Calculated properties

Calculations on tetragonal LiPdH in P4/mmm (element: H) with r2SCAN, harmonic yield a 1D u_rms(H) at 298 K (r2SCAN) of 0.185 Å.